IrInO4 in I41md; PBEsol; energy of formation -1.09 eV/atom